Computed values

With rev-vdW-DF2, we obtain for *CH3CH2CH2CH → *CH3CH2CH2C + *H on the Ni/Si-terminated NiSi(111) facet (remark: this method missed its lab check) a forward barrier E_a,fwd, referenced to the adsorbed reactant of 1.14 eV.